Compound  Space group  Case  Method  Remark  ²³Na A-tensor eigenvalue with the smallest absolute value [MHz]  Principal ²³Na hyperfine coupling constant (intermediate in magnitude) [MHz]  ²³Na A-tensor eigenvalue with the largest absolute value [MHz]
quartz (SiO2)  P3221  germanium-sodium pair (Ge(Si)–Na(i)), charge 0, spin 1/2, about C1 symmetry, nucleus: Na with 6 O at 2.19 to 2.41 Å, part of the defect, 2.76 Å from the atom with the most spin  HSE06  this charge is never the stable one; the isotropic part lacks core polarization  1.41  1.56  2.76